First-principles data

Formula & Case & Method & Remark & Result \\
\hline
O-site vacancy in 3:1 In:Ga amorphous oxide (cation atomic ratio) & structure 8, 180 atoms per cell, E$_F$ = E$_C$, μ = ½E(O$_2$) & HISS & a learned potential made the glass; not checked against measurements; the highest saddle's energy is only estimated; corrected for the glass's own relaxation & ΔE$_f$(min) + ΔE$_m$(long-range) for charge state +2 3.98 eV \\
oxygen vacancy in amorphous indium–gallium–zinc oxide (In:Ga:Zn atomic ratio 4:2:3) & structure 4, 168 atoms per cell, E$_F$ = E$_C$, μ = ½E(O$_2$) & HISS & a learned potential made the glass; not checked against measurements & ΔE$_f$(min) + ΔE$_m$(long-range) for charge state +2 4.41 eV \\
oxygen vacancy in amorphous indium–gallium–zinc oxide (In:Ga:Zn atomic ratio 10:1:1) & sample-averaged, Fermi level at the conduction band minimum (n-type limit), ½O$_2$ reference & HSE06 (relaxed in HSE06) & a learned potential made the glass; not checked against measurements & ΔE$_f$(min) + ΔE$_m$(long-range) for charge state +2 2.51 eV \\
interstitial H in amorphous In-Zn oxide (In:Zn = 1:3) & 153-atom sample no. 4, Fermi level at the conduction band minimum, against ½H2 & DD-PBE0 & a learned potential made the glass; the activation energy is too high, to judge by measurements; the highest saddle's energy is only estimated & ΔE$_f$(min) + ΔE$_m$(long-range) for charge state +1 0.52 eV \\
missing oxygen atom in a low-density amorphous InGaZnO$_4$ network of 4.75 g/cm³ & structure 8, 168 atoms per cell, E$_F$ = E$_C$, μ = ½E(O$_2$) & DD-PBE0 & a learned potential made the glass; not checked against measurements; corrected for the glass's own relaxation; a lower path may be missing & ΔE$_f$(min) + ΔE$_m$(long-range) for charge state +2 5.63 eV \\
O-site vacancy in 1:5 In:Zn amorphous oxide (cation atomic ratio) & sample-averaged, Fermi level at the conduction band minimum (n-type limit), ½O$_2$ reference & DD-PBE0 & a learned potential made the glass; not checked against measurements & ΔE$_f$(min) + ΔE$_m$(long-range) for charge state +2 3.80 eV \\
oxygen vacancy in amorphous indium–gallium–zinc oxide (In:Ga:Zn atomic ratio 1:2:1) & structure 7, 171 atoms per cell, E$_F$ = E$_C$, μ = ½E(O$_2$) & DD-PBE0 & a learned potential made the glass; not checked against measurements & ΔE$_f$(min) + ΔE$_m$(long-range) for charge state +2 5.00 eV \\
oxygen vacancy in amorphous indium–gallium–zinc oxide (In:Ga:Zn atomic ratio 2:1:1) & structure 7, 171 atoms per cell, E$_F$ = E$_C$, μ = ½E(O$_2$) & HSE06 & a learned potential made the glass; not checked against measurements; corrected for the glass's own relaxation & ΔE$_f$(min) + ΔE$_m$(long-range) for charge state +2 2.89 eV \\